First-principles data

r²SCAN+rVV10 run on bare copper (100) facet, etch step HF(g) → F (on 2 Cu) + H (on 2 Cu) (HF breaking its H-F bond), A = 1.01 nm² per surface cell finished: Bader charge of the reacting F atom at the transition state = -0.69 e, Bader charge of the reacting H atom at the transition state = 0.20 e
r²SCAN+rVV10 run on clean (110) surface of molybdenum, reaction MoOF4 → MoOF3* + F* at a full inhibitor layer of (dimethylamino)trimethylsilane (bound by SiMe3(NMe2) → SiC5H14N* + ½ H2; 2.0 per nm²), slab cell with a surface area of 1.54 nm² (remark: the inhibitors move aside, over an unknown barrier) finished: Bader charge of the reacting F atom at the transition state = -0.76 e